According to r2SCAN+SOC, Rh₃Zn₂Al (No. 65) has a density of states within about 0.4 eV of the Fermi level of 0.380 states/eV per atom.

According to HISS, IrCuO₄ (No. 109) has a density of states within about 0.4 eV of the Fermi level of 0.163 states/eV per atom.

At the DFT (r2SCAN) level, a neutral Li interstitial in ordered Sn₀.₁Si₀.₄Ge₀.₅ (No. 160) (30-atom cell) (remark: doubtful) shows a density of states within about 0.4 eV of the Fermi level of 0.198 states/eV per atom.

According to r2SCAN+SOC, TaNi₉Sb₂ (No. 123) has a density of states within about 0.4 eV of the Fermi level of 0.637 states/eV per atom.

At the DFT (PBEsol) level, a Co-for-Ru substitution in Nb₅Mn₄Ru (No. 123) (1 in 4) shows a density of states within about 0.4 eV of the Fermi level of 0.669 states/eV per atom, a spin polarisation near the Fermi level of 2.03 %, a net spin moment of the cell of 1.933 μB and a largest spin moment on one atom of 1.357 μB.

According to hybrid DFT (HSE06), a La-for-Y substitution (3-fold site) in Y₅Ir₂Ga (No. 69) (1 in 20) has a density of states within about 0.4 eV of the Fermi level of 0.777 states/eV per atom.

At the DFT (r2SCAN) level, Si substituting for Ti in HfTi2N (Cmmm) (1 in 18) shows a density of states within about 0.4 eV of the Fermi level of 0.534 states/eV per atom.

According to DFT-LDA, a Pb-for-Sc substitution in AlB2-type ScB₂ (No. 191) (4.17% Pb) has a density of states within about 0.4 eV of the Fermi level of 0.295 states/eV per atom.